[DFT (PBE)] KSrCO3F (P-6m2), (11-20) plane strained biaxially by +1%: static k value = 11.9
[DFT (PBEsol)] LuYAl2O6 (Imm2): static k value = 29.8
[DFT (PBEsol)] GaF3 (R-3c), on the lattice of AlF3: static k value = 6.6
[DFT (PBEsol)] ScGaAlN3 (I4mm), (001) plane strained biaxially by -3%, remaining dimensions unchanged (remark: doubtful): static k value = 43.2
[PBE+D3(BJ)] ordered W0.5Mo0.5S1.5Se0.5 (P3m1), (0001) plane strained biaxially by +1.5%: static k value = 13.0
[PBEsol+D3(BJ)] MgO (Fm-3m), +2.4% biaxial strain in the (001) plane: static k value = 11.2; vs expt.: unstrained MgO (halite, Fm-3m): static permittivity 9.7
[DFT (PBE)] PbSb2O6-type strontium metaantimonate (P-31m), (0001) plane strained biaxially by +3%, remaining dimensions unchanged: static k value = 10.9
[DFT (PBEsol)] LiNaO (P4/nmm), (001) plane strained biaxially by -0.8%: static k value = 9.6
[DFT (PBE)] ordered Mg0.5Zn0.5S0.5Se0.5 (P3m1), (0001) plane strained biaxially by +3%, remaining dimensions unchanged: static k value = 10.1
[DFT (PBE)] Al3AsSb2 (Imm2), (001) plane strained biaxially by -3%, remaining dimensions unchanged (remark: doubtful): static k value = 12.4
[DFT (PBE)] silica (P213): static k value = 4.0; vs expt.: SiO2 (amorphous, vitreous silica): static permittivity 3.8 (293 K)
[DFT (PBEsol)] InGaMgO4 (R3m), (0001) plane strained biaxially by +3%, remaining dimensions unchanged: static k value = 11.1
[DFT (PBEsol)] zabuyelite (lithium carbonate), (001) plane strained biaxially by +2.4%: static k value = 5.9; vs expt.: unstrained Li2CO3 (C2/c): static permittivity 4.9 (291 K, at 0.2 MHz)
[DFT (PBEsol)] zinc-blende BP (F-43m), -4.5% uniaxial strain along [111]: static k value = 9.6; vs expt.: unstrained BP (zincblende, F-43m): static permittivity 11 (300 K)
[DFT (PBEsol)] ScInAlN3 (P3m1), (0001) plane strained biaxially by +1%, remaining dimensions unchanged: static k value = 37.3
[DFT (PBEsol)] K2CaC2O6 (R-3m), +4.5% uniaxial strain along [1-100], other dimensions held: static k value = 8.7
[DFT (PBEsol)] wurtzite silicon carbide, under uniaxial strain of -2.25% in the [11-20] direction, other dimensions fixed: static k value = 10.5; vs expt.: unstrained SiC (phase not stated): static permittivity 9.8
[DFT (PBE)] cesium hexachloroplatinate (Fm-3m), -1.5% [001] uniaxial strain: static k value = 6.0
[r2SCAN+D3(BJ)-ATM] w-boron nitride: static k value = 6.8; vs expt.: BN (phase not stated): static permittivity 7.1 (298 K, from infrared measurement)
[DFT (PBEsol)] hafnium oxide (P42/nmc): static k value = 53.8; vs expt.: HfO2 (phase not stated): static permittivity 25 (bulk value)
[DFT (PBE)] tetragonal zirconia, (110) plane strained biaxially by -2.4%: static k value = 50.8; vs expt.: unstrained ZrO2 (tetragonal, P42/nmc): static permittivity 26 (ceramic, 298 K, at 100 kHz)
[DFT (PBE)] PbCdSeTe (Pmm2): static k value = 12.7
[DFT (PBEsol)] GaScO3 (R32), on the lattice of GaAlO3: static k value = 13.2
[DFT (PBEsol)] HfSnO4 (Cmmm), at 2.5 GPa: static k value = 16.6
[r2SCAN meta-GGA] ordered Ge0.5Si0.5O2 (Cmmm), [001]–[010] shear strain: +1.5%: static k value = 11.8
[DFT (PBEsol)] InAl5Sb6 (P3m1) (remark: doubtful): static k value = 14.6
[DFT (PBEsol)] cubic perovskite CsHgF3, (001) plane strained biaxially by +2.4%: static k value = 18.9
[DFT (PBEsol)] tetragonal lead titanate (remark: doubtful): static k value = 77.6; vs expt.: static permittivity 200 (tetragonal perovskite, 298 K)
[DFT (PBE)] zinc-blende AlP (F-43m), +1.5% uniaxial strain along [001]: static k value = 10.5; vs expt.: unstrained AlP (zincblende, F-43m): static permittivity 9.8
[PBE+D3(BJ)] BiSbCl3I3 (P3): static k value = 17.1
[DFT (PBEsol)] O3-NaRhO2 (R-3m), +1.5% biaxial strain in the (0001) plane: static k value = 10.6
[DFT (PBEsol)] YIn4N5 (C2/m) (remark: doubtful): static k value = 39.4